Calculated properties

crystal; symmetry; case; theory; remark; result
HfRu6Zn; P-6m2, #187; -; r2SCAN; -; volume 14.4 Å³ per atom
SnZrBr6; C2/m; sheet, 1 layer; rVV10; -; electron affinity 4.53 eV
Nb10Si7; P-31m, #162; -; r2SCAN+SOC; -; density of states within about 0.4 eV of the Fermi level 0.465 states/eV per atom
La2Pd2SiAs; P-6m2, #187; (11-20)-oriented surface, 4.3 Å film; optPBE-vdW; -; computed band gap 0.00 eV
Mg2Ga; P63/mmc, #194; (0001)-oriented surface, 14.4 Å film; PET-MAD-S 1.6 (machine-learned potential); -; surface energy 0.65 J/m²
TaNi6Cu5; P2/m, #10; (001)-oriented surface, 18.4 Å film; PBEsol; -; density of states within about 0.2 eV of the Fermi level 0.583 states/eV per atom
VSn3S6Se2; Cm, #8; Va_Sn^× (next to 4 S and 2 Se), 24-atom cell; HSE06; -; "computed widest gap near the Fermi level 1.163 eV; computed gap between filled and empty levels 1.163 eV; net spin moment of the cell 0.000 μB; largest spin moment on one atom 0.659 μB"
Y2Sc2Ge2N; I4/mmm, #139; (100)-oriented surface, 10.6 Å film; LDA; doubtful: it includes the strain energy of another functional's geometry; surface energy 1.69 J/m²
LaAuBi; P63/mmc, #194; Vac_Au^×, 36-atom cell, from the pure elements; PET-OMat-S+D3(BJ) (machine-learned potential); -; formation energy 0.83 eV
VIr3; Pm-3m, #221; As_Ir, 1 in 24; r2SCAN; -; substitution energy 1.62 eV
TiSi3O8; P2/m, #10; N_O (site 4 of 4), 6.25% N; LDA; -; computed gap between filled and empty levels 0.193 eV
InSbSSe2; P3m1, #156; 2D sheet, 1 layer; LDA; doubtful; ionization energy 5.33 eV